Computed values

[PBEsol+U] CoO8Cl2, point defect Br_{Cl} in a sheet, 1 in 6: M_tot per cell = 9 Bohr magnetons, largest atomic spin magnetic moment = 2.759 Bohr magnetons
[r²SCAN+SOC] Pd3PtZn2 in P4/mmm: density of states N(E) averaged over approximately E_F ± 0.4 eV = 0.526 states/eV per atom
[r²SCAN+rVV10] MnFeSi2 in P4/mmm, point defect Mn_{Si}^0, 32-atom cell, from the pure elements (remark: doubtful: it includes the strain energy of another functional's geometry): defect formation energy = -0.39 eV
[HSEsol] SnFBr in P21/m, sheet, 1 layer: E_vac − E_CBM = 2.63 eV
[GGA-PBEsol] Sc6SiSe5(010) in C2/m, 17.2 Å film: surface formation energy = 0.93 J/m^2
[vdW-DF3-opt1] Ta2AlC MAX phase in P63/mmc, point defect In_{Ta}, 1 in 16 (remark: doubtful: it includes the strain energy of another functional's geometry): substitutional energy = 3.65 eV
[GGA-PBEsol] MgPt2 in I41/amd, point defect Al_{Mg}, 1 in 8: substitutional energy = -0.61 eV
[r²SCAN+SOC] Sc3Au4 in I4/mmm (remark: doubtful: the average over energy may be far from the value at the Fermi level itself, and can even change the other way): density of states N(E) averaged over approximately E_F ± 0.4 eV = 0.649 states/eV per atom
[MACE-MPA-0 (machine-learned potential)] Y3PS2 in P-3m1, point defect P_{i}^0, 24-atom cell, from the pure elements: defect formation energy = 2.54 eV
[HSE06 hybrid DFT] AgCuIn2Se4 in I-42m, point defect S_{Se}, 1 in 16: substitutional energy = -0.03 eV
[GGA-PBEsol] Ba2Pt5Si in I4mm, point defect Pb_{Si}, 1 in 4: substitutional energy = 2.25 eV
[PET-OMAD-S (machine-learned potential)] Sc4Ru2PdGa(11-20) in R-3m, 6.8 Å film: surface formation energy = 1.59 J/m^2
[DFT-LDA] LiLuC2O6 in R-3, point defect Hg_{Li}, 1 in 4 (remark: doubtful: it includes the strain energy of another functional's geometry): substitutional energy = 5.84 eV
[r2SCAN meta-GGA] Pt8Ge in I4/mmm, (001) surface, 7.9 Å film: calculated VBM–CBM gap = 0.00 eV
[DFT-LDA] GeSi5(001) in P21/m, 9.5 Å film, hydrogen-capped: E_vac − E_CBM = 3.88 eV
[HSE06 hybrid DFT] CaCu2O3(100) in Pmmn, 6.1 Å film: calculated VBM–CBM gap = 0.00 eV